DFT results

Crystal & Space group & System & Functional & Sb off-centering distance d$_{off}$ [Å] \\
\hline
β-Si3N4 & P63/m & Sb on Si's site, charge -1, Sb relaxed off the site, like an interstitial beside a vacancy & r2SCAN meta-GGA & 1.70 \\